Simulation summary

4H-silicon carbide (space group P63mc), Si-site Nb, 4H polytype, charge -1, spin 1, on the quasi-cubic site of Si, about C3v symmetry, nucleus: C with 3 Si at 1.83 to 1.84 Å and 1 Nb at 2.08 Å, 2.08 Å from the atom with the most spin, mean of 3 alike / r2SCAN on HSE06 geometries (remark: in a test radical the isotropic part was over 25% off the all-electron value) / isotropic ¹³C hyperfine coupling a: -4.41 MHz / axial ¹³C hyperfine coupling b (A∥ = a + 2b): 1.12 MHz